First-principles data

formula, system, method, remark, log10 of the uptake rate ratio of W(110) to Si₃N₄ at 150 °C, log10 of the uptake rate ratio of W(110) to Si₃N₄ at 250 °C, log10 of the uptake rate ratio of W(110) to Si₃N₄ at 350 °C
clean W(110) vs. a-Si₃N₄ bearing 4.3 NH₂/nm² and 4.3 NH/nm², "initial uptake of bis(cyclopentadienyl)dihydridomolybdenum after the inhibitor bis(dimethylamino)dimethylsilane (100 Pa; a layer with a one-molecule gap in each cell wherever it stays), precursor at 10 Pa", transition-state theory on rev-vdW-DF2//r2SCAN+rVV10 (no better than guessing on published processes), "this method missed its lab check on sticking probabilities; first steps on ideal surfaces, not a film's selectivity; one patch of a glass that a learned potential made; the slab has a lower form; this approach missed its lab check on selectivity; uptake on W(110) may be too high", 21.3, 18.3, 16.2